Calculated properties

[SG4] Zr2Ti3RuN6 [No. 12], (010) surface, t_film = 13.8 Å: work function φ = 2.94 eV
[HSE06] CoRh2Te4, (001) film, ca. 12 Å thick, in the ordered crystal's own setting, outermost Te sites occupied by Se: electronic density of states near the Fermi level (within about 0.2 eV) = 0.392 states/eV per atom
[HSE06] Ag4Al3 [No. 71], N_i^{0}, supercell of 35 atoms: electronic density of states near the Fermi level (within about 0.4 eV) = 0.232 states/eV per atom
[BEEF-vdW] Ni4CuSn [No. 12], (110) surface, t_film = 13.0 Å: electronic density of states near the Fermi level (within about 0.2 eV) = 1.077 states/eV per atom